DFT-PBEsol predicts that Ti$_3$VMn$_2$C (space group #227) has an average volume per atom of 12.4 Å3/atom. DFT (r2SCAN) gives LiMn$_2$Pd$_3$ (space group #10) an average volume per atom of 14.4 Å3/atom. r²SCAN+rVV10 predicts that MgZrSe$_3$ (space group #12) has an average volume per atom of 24.2 Å3/atom. DFT (r2SCAN) predicts that TlNdVN$_3$ (space group #129) (spin-unpolarized) has an average volume per atom of 15.9 Å3/atom. r²SCAN+rVV10 gives BaPbGe (space group #10) an average volume per atom of 32.6 Å3/atom. DFT (r2SCAN) gives LiTi$_2$WN$_5$ (space group #8) (spin-unpolarized) an average volume per atom of 10.5 Å3/atom. r²SCAN+rVV10 predicts that HfSbSiSe$_6$ (space group #12) has an average volume per atom of 27.1 Å3/atom. r²SCAN+rVV10 gives AuTiS$_2$ (space group #166) an average volume per atom of 18.5 Å3/atom.